Calculated properties

HfO2:Ce (6.25 cat%) in the monoclinic P21/c phase, epitaxially strained to the (111) plane of the polar phase at +1% biaxial strain, in its own lowest-energy orientation, single Hf30Ce2O64 SQS by DFT (PBEsol) (remark: not checked against measurements; the monoclinic phase is strongly distorted) => energy relative to the polar Pca21 film 43.6 meV per formula unit
ZrO2:Ti (6.25 cat%) in the monoclinic P21/c phase, epitaxially strained to the (111) plane of the polar phase at -1% biaxial strain, in its own lowest-energy orientation, single Zr30Ti2O64 SQS by DFT (r2SCAN) (remark: not checked against measurements; the monoclinic phase is strongly distorted) => energy relative to the polar Pca21 film -4.3 meV per formula unit